Compound  Symmetry  Case  Theory  Remark  Result
ordered InAs0.6P0.4  C2  -  r²SCAN+rVV10  -  density 5.29 g/cc; energy relative to competing phases 2 meV/atom; cohesion energy 3.31 eV atom⁻¹
CsCoO2  Cmcm  -  r²SCAN+U  -  density 4.18 g/cc
Cu21OTe16  Pm  wavelength: 633, thickness: 10  DFT-PBEsol  -  b* -8; C* value in CIELAB colour space 9; solar-weighted absorptance of a planar surface 51 %; daylight transmittance at a film thickness of 10 nm 48 %; width of the photon-energy range with indefinite permittivity 0.00 eV; reflectance contrast between polarisations at 633 nm 3 points
Br4SbSc4Se  P-3m1  -  DFT (r2SCAN)  -  net spin moment 0.00 μB/atom
Be2FeSi(211) slab  F-43m  -  DFT (r2SCAN)  perhaps lowered by a distortion  E_surf 1.21 J/m²
BaFSr  P4/nmm  -  DFT (r2SCAN)  the magnetic order is undecided  net spin moment 0.00 μB/atom
ordered Hf0.5Zr0.5B2(10-13) slab  P6/mmm  -  DFT (r2SCAN)  -  E_surf 3.35 J/m²
O3TiV  R3c  -  r²SCAN+U, with HSE06's ε∞  -  frequency of the highest optical mode at the Γ point (LO–TO splitting included) 677 cm-1
Co2SeSnTi2  P-4m2  -  DFT (r2SCAN)  -  bulk modulus B_0 152 GPa
BaLaO13Si3Y3  P-1  -  DFT (r2SCAN)  -  V/N 13.2 Å³ per atom
CuLaO2  R-3m  temperature: 300  Boltzmann equation in PET-MAD, on a structure that the potential relaxed and DFT didn't  -  average lattice thermal conductivity at 300 K from the Boltzmann transport equation with a machine-learned potential 14.74 W/(m K); lattice thermal conductivity along the most conductive direction at 300 K from the Boltzmann transport equation with a machine-learned potential 15.94 W/(m K); κ_L along the lowest-κ direction at 300 K (MLIP, BTE) 14.14 W/(m K); lattice thermal conductivity anisotropy ratio κ_max/κ_min at 300 K (BTE, machine-learned potential) 1.13; average lattice thermal conductivity without isotope scattering at 300 K from the Boltzmann transport equation with a machine-learned interatomic potential 14.79 W/(m K); average phonon linewidth as a percentage of frequency at 300 K from a BTE calculation with a machine learning potential (MLP) 2.61 %
AsHgP  Pna2_1  temperature: 300  derived from AMSET without the carriers' screening of phonons (r²SCAN's bands fitted to HSE06's, with spin-orbit coupling), and from the phonons' Boltzmann equation (r²SCAN+rVV10)  -  ZT_max (p-type, T = 600 K, κ_ph scaled from 300 K) 1.65